Q: What does a mean-field microkinetic model on optB88-vdW//rev-vdW-DF2 (worse than guessing on published processes) give for thermal ALD of TiSi2 on Si/Ti-terminated C54-TiSi2(131) (axes a < b < c) from TiI4, then SiHCl3, then H2 (doses: 10 Pa for 2 s then 100 Pa for 10 s then 100 Pa for 10 s, with 5 s purges) (remark: this model missed its lab check; some by-products' volatility is assumed; etching; that may be false, as this functional puts deposition too far uphill; the amount may depend on the film's assumed reach; etching may be this functional's error)?
A: The net Si growth per cycle (400 °C) is -9.8 atoms/nm² and the net Ti growth per cycle (400 °C) is -4.9 atoms/nm².